DFT results

Q: What does SOGGA11 give for NiPdB in P4/mbm, tetragonal (periodic 1/1 multilayer)?
A: The density of electronic states g(E) within roughly 0.4 eV on either side of the Fermi level is 0.630 states/eV per atom.

Task: estimate the HSE result for Heusler FeCo2Ge in Fm-3m, cubic.
Answer: volume 11.7 Å³ per atom

Task: estimate the HSE result for Cs2LaScCd2S6 in C2/m, monoclinic (periodic 1/1 multilayer).
Answer: theoretical E_g 3.35 eV

Q: What does PET-OMat-S (machine-learned potential) give for Mo2CoNi in Pmm2?
A: The E_form is 0.00 eV/atom.

Task: estimate the rigid-ion Morse (force field) result for ZrTiGe2O8 in P2/c (2 + 2 superlattice).
Answer: volume 11.4 Å³ per atom

Task: estimate the LDA result for CuBS2 in I-42d, tetragonal.
Answer: volume 13.4 Å³ per atom

Q: What does r²SCAN give for PbSi5 in P21/m, monoclinic?
A: The E_form is 0.20 eV/atom.

Task: estimate the HSE result for PdCuTe2Se2 in P2/m (3 + 3 superlattice).
Answer: density of electronic states g(E) within roughly 0.4 eV on either side of the Fermi level 0.381 states/eV per atom

Q: What does PET-OMat-S (machine-learned potential) give for SrNi2Ge in Pmmn, orthorhombic?
A: The bulk modulus B_0 is 60 GPa.

Q: What does GGA-PBEsol give for PtPdNiGa in Pmmm?
A: The density of electronic states g(E) within roughly 0.4 eV on either side of the Fermi level is 0.899 states/eV per atom, the spin polarization P close to the Fermi level is -20.72 % and the largest single-site spin moment (m_max) is 0.378 μB.

Q: What does r²SCAN give for YNi2SiGe in P4/nmm, tetragonal (periodic 1/1 multilayer)?
A: The density of electronic states g(E) within roughly 0.4 eV on either side of the Fermi level is 0.506 states/eV per atom.

Task: estimate the r²SCAN result for Ba2Mg4Au2ZnCd in P4mm, tetragonal (periodic 2/2 multilayer).
Answer: calculated density 5.940 g cm⁻³, average nearest-neighbor distance ⟨d_NN⟩ 2.959 Å, lattice parameter a 4.556 Å, unit cell dimension c 25.41 Å, average nearest-neighbor distance around Zn (CN = 5) 2.856 Å and average nearest-neighbor distance around Cd (CN = 5) 2.978 Å

Task: estimate the MACE-MPA-0 (machine-learned potential) result for NbWIr6 in P-6m2, hexagonal (periodic 1/1 multilayer).
Answer: volume 14.9 Å³ per atom

Task: estimate the LDA result for AlGaS2Te in Imm2, orthorhombic (periodic 1/1 multilayer).
Answer: E_form -0.77 eV/atom

Q: What does SevenNet-l3i5 (machine-learned potential) give for NaTiS2 (sodium titanium disulfide) in P-3m1, trigonal?
A: The E_form is -1.37 eV/atom.

Q: What does LAK give for Na2RhSbSe4 in P21/m, monoclinic (periodic 2/2 multilayer) (remark: doubtful: it includes the strain energy of another functional's geometry)?
A: The E_form is -0.71 eV/atom.

Q: What does r²SCAN give for CaLaCu2Ge4 in Amm2, orthorhombic?
A: The density of electronic states g(E) within roughly 0.4 eV on either side of the Fermi level is 0.311 states/eV per atom.

Q: What does HSE06+D3(BJ) give for 3R-tantalum(IV) sulfide?
A: The E_form is -1.28 eV/atom.
When TaS2 (phase not stated) is measured, the formation enthalpy is -354 kJ/mol (298.15 K).

Task: estimate the r²SCAN result for TaNb2SiGe in Cmmm (2 + 2 superlattice).
Answer: E_form -0.58 eV/atom

Q: What does r²SCAN give for titanium tin carbide MAX phase?
A: The calculated density is 6.299 g cm⁻³, the average nearest-neighbor distance ⟨d_NN⟩ is 2.345 Å, the lattice parameter a is 3.168 Å, the unit cell dimension c is 13.74 Å and the average nearest-neighbor distance around C (CN = 6) is 2.141 Å.
When Ti2SnC (P63/mmc) is measured, the density is 6.36 g/cm³ (211 MAX phase, theoretical density from lattice parameters) and a = 3.163, c = 13.679 Å (211 MAX phase).

Task: estimate the AM05 result for Ir3Co in I4/mmm (remark: doubtful: it includes the strain energy of another functional's geometry).
Answer: E_form 0.01 eV/atom

Task: estimate the HISS result for Ni2AlSiGe2 in P1.
Answer: density of electronic states g(E) within roughly 0.4 eV on either side of the Fermi level 0.170 states/eV per atom

Task: estimate the HSE result for Cd4S2SeTe in I-4, tetragonal.
Answer: calculated density 5.227 g cm⁻³, average nearest-neighbor distance ⟨d_NN⟩ 2.606 Å, lattice parameter a 6.122 Å, unit cell dimension c 12.21 Å and average nearest-neighbor distance around Cd (CN = 4) 2.652 Å

Task: estimate the PET-OMAD-S (machine-learned potential) result for Cu6InSn in P4/nmm, tetragonal (periodic 2/2 multilayer).
Answer: volume 13.7 Å³ per atom